DFT results

silicon (Si), B_Si-Mn_i complex | DFT-r2SCAN (remark: at or just beyond a band edge in HSE06) | (0/-) thermodynamic transition level above the valence band edge: 0.76 eV
La2Si2O7 [P1], Al on Si's site, site 1a at 0.58 0.44 0.36 | r²SCAN with HSE06 band edges | (0/-) thermodynamic transition level above the valence band edge: 1.32 eV | (0/-) thermodynamic transition level below the conduction band edge: 4.84 eV
cubic SiAs4Se8 [F-43m], point defect H_i | DFT-HSE06 | (+/0) thermodynamic transition level above the valence band edge: 1.03 eV | (+/0) thermodynamic transition level below the conduction band edge: 0.00 eV
orthorhombic RbOH·H2O [Cmc21], point defect V_Rb | DFT-HSE06 (remark: further charges may be stable) | (0/-) thermodynamic transition level above the valence band edge: 1.45 eV | (0/-) thermodynamic transition level below the conduction band edge: 4.69 eV
chalcopyrite-type zinc tin phosphide, point defect Al_Sn | DFT-HSE06 | (0/-) thermodynamic transition level above the valence band edge: 0.04 eV | (0/-) thermodynamic transition level below the conduction band edge: 1.63 eV
tetragonal Ga2SbP [I-42d], point defect C_P | DFT-HSE06 | (0/-) thermodynamic transition level above the valence band edge: 0.03 eV | (0/-) thermodynamic transition level below the conduction band edge: 1.57 eV
MgZnSe2 [R3m], F on Se's site, site 3a at 0 0 0.62 | r²SCAN+rVV10 with HSE06 band edges (remark: further charges may be stable) | (+/-) thermodynamic transition level above the valence band edge: 2.45 eV | (+/-) thermodynamic transition level below the conduction band edge: 0.32 eV
orthorhombic HgCd2SeS2 [Cmc21], point defect N_S | DFT-HSE06 | (3+/2+) thermodynamic transition level above the valence band edge: 0.13 eV | (3+/2+) thermodynamic transition level below the conduction band edge: 1.26 eV
monoclinic GaAlTe3 [Cc], point defect F_Te, 4a position with (x, y, z) = (0.4, 0.08, 0.65) | DFT-HSE06 (remark: further charges may be stable) | (+/-) thermodynamic transition level above the valence band edge: 0.68 eV | (+/-) thermodynamic transition level below the conduction band edge: 0.72 eV
trigonal MgZnSeS [P3m1], point defect Al_Zn | r²SCAN with HSE06 band edges | (+/0) thermodynamic transition level above the valence band edge: 2.81 eV | (+/0) thermodynamic transition level below the conduction band edge: 0.04 eV
tetragonal LaPS4 [I41/acd], point defect F_S, 32g site at (0.1, 0.11, 0.0) | DFT-HSE06 | (+/-) thermodynamic transition level above the valence band edge: 1.94 eV | (+/-) thermodynamic transition level below the conduction band edge: 1.59 eV
Rb2Li2SiO4 [P-1], interstitial O | r²SCAN with HSE06 band edges | (+/0) thermodynamic transition level above the valence band edge: 0.82 eV | (+/0) thermodynamic transition level below the conduction band edge: 4.91 eV | (0/-) thermodynamic transition level above the valence band edge: 3.36 eV | (0/-) thermodynamic transition level below the conduction band edge: 2.37 eV | (-/2-) thermodynamic transition level above the valence band edge: 3.78 eV | (-/2-) thermodynamic transition level below the conduction band edge: 1.95 eV